First-principles data

r2SCAN+rVV10 predicts that UO2(OH)2·H2O (Ama2) has a ΔHf of -1.90 eV/atom. In experiments on UO3(H2O)2 (phase not stated), the formation enthalpy is -1.935 eV/atom (298 K).
r2SCAN+U gives Mn2Fe3Ti3O12 (P1) a ΔHf of -2.47 eV/atom.
r2SCAN+rVV10 predicts that Hf3TiBi5 (P63/mcm) has a ΔHf of -0.03 eV/atom.
r²SCAN gives Hf4CuP4 (P-6m2) a ΔHf of -1.19 eV/atom.
r²SCAN gives BaPb(AsO4)2 (P321) a ΔHf of -1.64 eV/atom.
r²SCAN predicts that ScCo2C2 (I4/mmm) has a ΔHf of -0.09 eV/atom.
r²SCAN gives Fe3Ir (P4/mmm) a ΔHf of -0.16 eV/atom.
r²SCAN predicts that LiRhSi (Pnma) has a ΔHf of -0.71 eV/atom.